DFT results

Calculations on VNbO5 (Cm) (shear strain of +2.25% between the [010] and [100] directions) with DFT (PBE) yield a conduction-band effective mass of 1.57 m_0. Calculations on MoCSi (I4mm) (ε_biax = +1.6% in the (001) plane, all other strains zero) with PET-OMat-S (machine-learned potential) yield a strain energy of 10.80 meV atom⁻¹ and an average in-plane normal stress (+ tensile, − compressive) of 8.651 GPa. With GFN1-xTB (tight binding), we obtain for Al4NP2As (Amm2) (at p = 8 GPa) a V/N of 17 A^3/atom. Calculations on ScInNa2F6 (Fm-3m) with DFT (PBEsol) yield a calculated minimum vertical band gap of 2.408 eV. With PET-MAD-S 1.6 (machine-learned potential), we obtain for PdAg2Cu3Sn2 (Pm) (-1.6% uniaxial strain along [100]) a V/N of 16 A^3/atom. Calculations on GeC3 (P-4m2) with SCAN yield a formation enthalpy of 0.9 eV atom⁻¹. With DFT (PBE), we obtain for SnZrBa2O6 (P4/mmm) (at p = 8 GPa) a V/N of 14 A^3/atom. With MACE-MPA-0+D3(BJ) (machine-learned potential), we obtain for ordered PbZr0.5Hf0.5O3 (P4mm) a formation enthalpy of -2.7 eV atom⁻¹. Calculations on ordered Na0.5Li0.5Cl (P4/mmm) (ε_biax = -4.5% in the (001) plane, all other strains zero) with B3LYP yield a calculated Eg of 7.6 eV. Calculations on Ga2InSb3 (I-4m2) (+1.2% (100) biaxial strain) with DFT (PBEsol) yield a V/N of 31 A^3/atom. Calculations on NbTaO5 (Pm) (-1% strain applied along the [001] axis) with DFT-LDA (remark: doubtful) yield a calculated Eg of 2.0 eV. Calculations on NiCoSi2 (P4/mmm) with DFT (PBE) yield a V/N of 11 A^3/atom.